Calculated properties

r²SCAN+rVV10 predicts that amorphous Al56Ta32La12 oxide (remark: a learned potential made the glass) has a mass density ρ$_{m}$ of 5.601 g/cm^3, a modulus of elasticity in tension of 111 GPa, an average cation coordination of 5.27, an average bond length of 1.989 angstrom and an energy of formation of -3.22 eV/atom.
r²SCAN+rVV10 gives amorphous Hf71Al29 oxynitride with 30% N (remark: a learned potential made the glass) a mass density ρ$_{m}$ of 8.446 g/cm^3, a modulus of elasticity in tension of 175 GPa, an average cation coordination of 5.64, an average bond length of 2.066 angstrom and an energy of formation of -2.96 eV/atom.
r²SCAN+rVV10 predicts that amorphous Al71Hf16Zr7Y6 oxide (remark: a learned potential made the glass) has a mass density ρ$_{m}$ of 4.851 g/cm^3, a modulus of elasticity in tension of 160 GPa, an average cation coordination of 5.20, an average bond length of 1.939 angstrom and an energy of formation of -3.40 eV/atom.
r²SCAN+rVV10 predicts that Ge$_{15}$P$_{12}$Se$_{73}$ glass (remark: a learned potential made the glass) has a mass density ρ$_{m}$ of 4.039 g/cm^3, a modulus of elasticity in tension of 13.9 GPa, a CN_avg of 2.43, an average bond length of 2.347 angstrom and an energy of formation of -0.0671 eV/atom.